## ScV2O4 (P3_121)
r2SCAN results
magnetic moment: 0.00 μB/atom

## BeAl2SiN4 (Pna2_1)
r2SCAN results
magnetic moment: 0.00 μB/atom

## KPbF3 (Pnma)
HSE06 results
magnetic moment: 0.00 μB/atom

## BaGeN2 (I-42d)
HSE06+D3 results
magnetic moment: 0.00 μB/atom

## InSiAsO6 (P-31c)
r2SCAN results
magnetic moment: 0.00 μB/atom

## Ti3Co4Ga (R-3m)
r2SCAN results
magnetic moment: 0.38 μB/atom

## CsTaAs2O6 (Cm)
r2SCAN results
magnetic moment: 0.00 μB/atom

## ZrSi2O6 (P-31m)
r2SCAN results
magnetic moment: 0.00 μB/atom

## GdSn2TaV8O28 (P2_1/c)
r2SCAN results
remark: the magnetic order is undecided
magnetic moment: 0.17 μB/atom

## Ho2Co2Al (Immm)
r2SCAN results
remark: 4f moments left out
magnetic moment: 0.00 μB/atom

## Sr2Ir3O8 (P4_132)
r²SCAN+rVV10 results
remark: the magnetic order is undecided
magnetic moment: 0.07 μB/atom

## SrAl2C2 (Amm2)
r2SCAN results
magnetic moment: 0.00 μB/atom

## Hf15IO32 (P1)
r2SCAN results
magnetic moment: 0.00 μB/atom

## Rb2SrTaO3N (Pc)
r²SCAN+rVV10 results
magnetic moment: 0.00 μB/atom

## Li3Cd2SbO6 (Fddd)
r2SCAN results
magnetic moment: 0.00 μB/atom

## Ca2PbSnTe4 (P4/mmm)
r²SCAN+rVV10 results
magnetic moment: 0.00 μB/atom

## CaGeB2O6 (C2/c)
r2SCAN results
magnetic moment: 0.00 μB/atom

## Hf9Ta7N24 (R-3)
r2SCAN results
magnetic moment: 0.00 μB/atom

## TiTaC (I4_1md)
r2SCAN results
magnetic moment: 0.00 μB/atom

## BaAg3Sb2 (C2/m)
r²SCAN+rVV10 results
magnetic moment: 0.00 μB/atom

## TlScHfSe4 (Pnma)
r2SCAN results
magnetic moment: 0.00 μB/atom

## Ta2CSe (P-3m1)
r2SCAN results
magnetic moment: 0.00 μB/atom

## VFeB6 (Pmmn)
r2SCAN results
magnetic moment: 0.00 μB/atom

## X2-scandium oxyorthosilicate
r2SCAN results
magnetic moment: 0.00 μB/atom

## YAg8Al4 (I4/mmm)
r2SCAN results
magnetic moment: 0.00 μB/atom

## Th3As2Se (Immm)
PBEsol results
magnetic moment: 0.00 μB/atom

## Sc2SnS4 (Pnma)
r2SCAN results
magnetic moment: 0.00 μB/atom

## NiIrSb3 (Pnma)
PBEsol results
magnetic moment: 0.00 μB/atom

## Ti2SnO6 (P-31m)
r2SCAN results
magnetic moment: 0.00 μB/atom

## La5Ag2Sb (I4/mcm)
r²SCAN+rVV10 results
magnetic moment: 0.18 μB/atom

## α-MnAs (P63/mmc)
r2SCAN results
magnetic moment: 1.83 μB/atom
lab value: saturation moment per atom = 1.7 μB (NiAs type, extrapolated to 0 K, magnetization)

## half-Heusler ZrPdGe
r²SCAN+rVV10 results
magnetic moment: 0.00 μB/atom